First-principles data

Q: What does r2SCAN+SOC give for v_Pd^{×} (next to 6 Pd and 6 Pt) in orthorhombic Pd3Pt4 (Immm) (35-site supercell, μ_Pd at the Pd-rich limit) (remark: doubtful: it includes the strain energy of another functional's geometry)?
A: The formation enthalpy is 1.19 eV.

Q: What does PBEsol give for a (111) slab of In2La6N (film thickness ~12 Å, plane indexed on the ordered lattice, Fe replacing the outermost In atoms)?
A: The average nearest-neighbour interatomic distance is 2.629 Å, the height difference Δz between the highest and lowest atoms is 8.588 Å and the distance from a substituted site to the nearest host atom in the film is 3.016 Å.